First-principles data

* B at an interstitial site in the Σ9(114)[1-10] symmetric tilt grain boundary of bcc Mo, B at one atom per 0.21 nm² of GB, loading along the GB normal at 0 K, no Poisson relaxation, 36-site bicrystal cell, narrowest dimension 4.5 Å, GB separation 14 Å, strain from clean bicrystal length L0, σ > 0 in tension: RPBE (remark: not fully relaxed) stress along the loading direction at 24% strain 24.5 GPa